With DFT (r2SCAN), we obtain for a chromium-for-iron substitution (Cr_Fe) in FeCuGe4 (iron copper germanide) (Fmmm, no. 69) (substituted fraction x = 1/4) a lattice constant a of 8.404 Å, a lattice constant b of 8.390 Å, a lattice constant c of 10.09 Å, a mean distance from the doped site to its 10 nearest neighbours of 2.520 Å and a change in volume per atom of 1.325 %. With DFT (PBEsol), we obtain for GaBSb2 (R3m) a lattice constant a of 3.994 Å and a lattice constant c of 19.97 Å. With DFT (r2SCAN), we obtain for a silicon-for-germanium substitution (Si_Ge) (site 3 of 3) in ordered Sn0.5Ge0.5 (P-6m2, no. 187) (doped with 4.17% silicon) a lattice constant a of 4.320 Å, a lattice constant c of 21.37 Å, a mean distance from the doped site to its 4 nearest neighbours of 2.624 Å and a change in volume per atom of -0.230 %. Calculations on Sr4Zn2AlSi5 (strontium zinc aluminum silicide) (P-6m2, no. 187) with DFT (r2SCAN) yield a lattice constant a of 4.218 Å and a lattice constant c of 18.66 Å. With DFT (r2SCAN), we obtain for La3Co2Ga3 (C2/m) a lattice constant a of 16.25 Å, a lattice constant b of 4.378 Å, a lattice constant c of 4.993 Å, a density of 7.062 g/cm³, a mean distance to the nearest neighbour of 2.640 Å and a β of the conventional cell of 100.1 °. With hybrid DFT (HSE06), we obtain for a chlorine-for-bromine substitution (Cl_Br) in a sheet of Sr2SeBr2 (substituted fraction x = 1/14) a lattice constant a of 4.503 Å, a height between the outermost atoms of 6.765 Å, a mean distance from the doped site to its 3 nearest neighbours of 2.896 Å and a change in area per atom of -0.246 %. With DFT (r2SCAN), we obtain for Ta substituting for Nb in Nb2Cr3Si (P63/mmc) (8.33% Ta) a lattice constant a of 4.831 Å, a lattice constant c of 8.119 Å, a mean distance from the doped site to its 16 nearest neighbours of 2.886 Å and a change in volume per atom of -0.059 %. Calculations on a germanium-for-phosphorus substitution (Ge_P) (next to 3 B) in Al2B3P4As (R3m, no. 160) (substituted fraction x = 1/16) with DFT (r2SCAN) yield a lattice constant a of 3.485 Å, a lattice constant c of 44.23 Å, a mean distance from the doped site to its 3 nearest neighbours of 2.146 Å and a change in volume per atom of 0.119 %. With DFT (r2SCAN), we obtain for intermetallic Ir4Rh (R-3m, no. 166) a lattice constant a of 2.712 Å, a lattice constant c of 33.21 Å, a density of 20.52 g/cm³, a mean distance to the nearest neighbour of 2.709 Å and a shortest distance between two atoms of 2.709 Å. Calculations on ordered GaSe0.25S0.75 (C2/m, no. 12) with r²SCAN+D3(BJ) yield a lattice constant a of 15.83 Å, a lattice constant b of 3.633 Å and a lattice constant c of 12.57 Å. With DFT (r2SCAN), we obtain for MgHgZnS3 (P3m1) a lattice constant a of 3.987 Å and a lattice constant c of 19.74 Å. With DFT (r2SCAN), we obtain for BaPb2F5I (P4/nmm, no. 129) a lattice constant a of 6.050 Å and a lattice constant c of 10.01 Å. Calculations on a platinum-for-iron substitution (Pt_Fe) in Heusler Co2FeSi (doped with 12.5% platinum) with DFT (r2SCAN) yield a lattice constant a of 5.623 Å, a mean distance from the doped site to its 8 nearest neighbours of 2.502 Å and a change in volume per atom of 1.229 %. Calculations on a zirconium-for-vanadium substitution (Zr_V) in Sc2VAlO6 (scandium vanadium aluminum oxide) (R3, no. 146) (substituted fraction x = 1/4) with DFT (r2SCAN) yield a lattice constant a of 5.164 Å, a lattice constant c of 13.72 Å, a mean distance from the doped site to its 6 nearest neighbours of 2.088 Å and a change in volume per atom of 2.394 %. With DFT (r2SCAN), we obtain for a niobium-for-hafnium substitution (Nb_Hf) (site 1 of 2) in Pb3Hf2TiO9 (lead hafnium titanium oxide) (P3m1, no. 156) (substituted fraction x = 1/4) a lattice constant a of 5.737 Å, a lattice constant c of 7.091 Å, a mean distance from the doped site to its 6 nearest neighbours of 2.021 Å and a change in volume per atom of -0.833 %. Calculations on an aluminum-for-boron substitution (Al_B) (site 3 of 5) in B5N3As2 (Cm, no. 8) (doped with 20% aluminum) with DFT (r2SCAN) yield a lattice constant a of 10.05 Å, a lattice constant b of 2.840 Å, a lattice constant c of 7.598 Å, a mean distance from the doped site to its 2 nearest neighbours of 1.888 Å and a change in volume per atom of 8.843 %. Calculations on intermetallic TiAl7 (Fm-3m, no. 225) with DFT (r2SCAN) yield a lattice constant a of 7.979 Å. Calculations on intermetallic Ti3Pd5 (Ibam, no. 72) with DFT (r2SCAN) yield a lattice constant a of 5.410 Å, a lattice constant b of 10.90 Å and a lattice constant c of 8.269 Å. With DFT (r2SCAN), we obtain for a gallium-for-boron substitution (Ga_B) in Pd5Cu5B2 (palladium copper boride) (F-43m, no. 216) (substituted fraction x = 1/4) a lattice constant a of 10.68 Å, a mean distance from the doped site to its 6 nearest neighbours of 2.419 Å and a change in volume per atom of 4.529 %. Calculations on a cadmium-for-manganese substitution (Cd_Mn) in Mn3Fe2Si3 (manganese iron silicide) (P6_3/mcm, no. 193) (substituted fraction x = 1/12) with DFT (PBEsol) yield a lattice constant a of 6.699 Å, a lattice constant c of 4.625 Å, a mean distance from the doped site to its 15 nearest neighbours of 2.801 Å and a change in volume per atom of 5.377 %. With DFT (PBEsol), we obtain for a bromine-for-tellurium substitution (Br_Te) (site 1 of 6) in Mg2HgZn3Te6 (magnesium mercury zinc telluride) (P3m1, no. 156) (substituted fraction x = 1/18) a lattice constant a of 4.457 Å, a lattice constant c of 21.61 Å, a mean distance from the doped site to its 4 nearest neighbours of 2.831 Å and a change in volume per atom of 0.764 %. With DFT (r2SCAN), we obtain for an antimony-for-tellurium substitution (Sb_Te) (site 2 of 4) in Pb5SnTe6 (lead tin telluride) (P2/m, no. 10) (substituted fraction x = 1/12) (remark: doubtful: the cells may differ in a second way, such as a distortion that only some of them made, so their differences needn't come from the stated change) a lattice constant a of 7.932 Å, a lattice constant b of 4.541 Å, a lattice constant c of 11.41 Å, a mean distance from the doped site to its 6 nearest neighbours of 3.161 Å and a change in volume per atom of -0.573 %. With DFT (r2SCAN), we obtain for a titanium-for-niobium substitution (Ti_Nb) (site 3 of 3) in ordered Ta0.25Nb0.75P (Cm, no. 8) (doped with 16.7% titanium) a lattice constant a of 11.89 Å, a lattice constant b of 3.328 Å, a lattice constant c of 6.662 Å, a mean distance from the doped site to its 6 nearest neighbours of 2.520 Å and a change in volume per atom of -0.404 %. Calculations on an iodine-for-tellurium substitution (I_Te) in Ag2ZnGeTe4 (I-42m, no. 121) (substituted fraction x = 1/16) with DFT (r2SCAN) yield a lattice constant a of 6.186 Å, a lattice constant c of 12.98 Å, a mean distance from the doped site to its 4 nearest neighbours of 2.933 Å and a change in volume per atom of 1.356 %. Calculations on MgAgCl3 (magnesium silver chloride) (R-3, no. 148) with DFT (r2SCAN) yield a lattice constant a of 6.522 Å and a lattice constant c of 18.18 Å. With DFT (r2SCAN), we obtain for a boron-for-carbon substitution (B_C) in SrCF (C2/m, no. 12) (substituted fraction x = 1/8) a lattice constant a of 7.273 Å, a lattice constant b of 4.081 Å, a lattice constant c of 7.206 Å, a mean distance from the doped site to its nearest neighbour of 1.366 Å and a change in volume per atom of 0.197 %. Calculations on intermetallic NbCu2 (I4/mmm, no. 139) with DFT (r2SCAN) yield a lattice constant a of 2.726 Å, a lattice constant c of 11.04 Å, a density of 8.906 g/cm³, a mean distance to the nearest neighbour of 2.565 Å and a shortest distance between two atoms of 2.484 Å. Calculations on FeAlSi (iron aluminum silicide) (I4mm, no. 107) with DFT (PBEsol) yield a lattice constant a of 3.039 Å and a lattice constant c of 7.791 Å. With DFT (r2SCAN), we obtain for Ga substituting for In in Ca2Zn3In (Cm) (1 in 4) a lattice constant a of 10.68 Å, a lattice constant b of 4.550 Å, a lattice constant c of 7.374 Å, a mean distance from the doped site to its 10 nearest neighbours of 2.992 Å and a change in volume per atom of -1.744 %. Calculations on a phosphorus-for-oxygen substitution (P_O) (5-fold site) in perovskite strontium tin oxide (Pnma, no. 62) (substituted fraction x = 1/24) with hybrid DFT (HSE06) yield a lattice constant a of 5.808 Å, a lattice constant b of 8.125 Å, a lattice constant c of 5.806 Å, a mean distance from the doped site to its 2 nearest neighbours of 2.375 Å and a change in volume per atom of 3.886 %. With DFT (r2SCAN), we obtain for an indium-for-germanium substitution (In_Ge) (site 2 of 2) in Ge2Si5C5Sn2 (R3m, no. 160) (substituted fraction x = 1/6) a lattice constant a of 3.413 Å, a lattice constant c of 61.55 Å, a mean distance from the doped site to its 4 nearest neighbours of 2.444 Å and a change in volume per atom of 0.815 %. Calculations on intermetallic V3Co7 (C2/m, no. 12) with DFT (r2SCAN) yield a lattice constant a of 12.74 Å, a lattice constant b of 3.495 Å, a lattice constant c of 4.940 Å, a density of 8.759 g/cm³, a mean distance to the nearest neighbour of 2.418 Å and a β of the conventional cell of 102.9 °.